La3AgSiSe7 in P63 by DFT-r2SCAN => CBM effective mass 1.10 mₑ
Sn3Se3S in Cmcm by r²SCAN+rVV10 => mean net atomic charge of Sn from Bader analysis 1.10 e, mean net atomic charge of Se from Bader analysis -0.79 e, mean net atomic charge of S from Bader analysis -0.91 e
NbS (niobium monosulfide) in Pnma by DFT-r2SCAN => G-modulus 79.1 GPa, E 197 GPa, Poisson's ratio 0.25, D_calc 6.47 g/cc, bulk modulus (K) 129 GPa, elastic anisotropy (universal index) 1.0
K3Ho(PO4)2 in P21/m by DFT-r2SCAN => CBM effective mass 0.59 mₑ
Sr2Pd3AuGe4 in P-4m2 by DFT-r2SCAN => bare intraband plasma frequency ħω_p 4.97 eV, smallest principal value of unscreened ħω_p 3.19 eV, lowest plasmon energy 12.65 eV, localised surface plasmon Q factor (−ε_1/ε_2) for 633 nm light 1.0, solar absorptance at zero transmittance 32 %, daylight transmission at 10 nm thickness 43 %
Cs2GaP3O10 in P21/c by DFT-r2SCAN => E above hull 0.0 meV atom⁻¹, crystal binding energy relative to isolated atoms 5.10 eV per atom, D_calc 3.67 g/cc
Rb2Pd2US4 in C2/m by DFT-r2SCAN => mean net atomic charge of Rb from Bader analysis 0.80 e, mean net atomic charge of Pd from Bader analysis 0.09 e, mean net atomic charge of U from Bader analysis 2.08 e, mean net atomic charge of S from Bader analysis -0.97 e
SrRuOsO6 in P312 by DFT-HSE06 => calculated smallest valence-to-conduction band separation at the same k-point 1.47 eV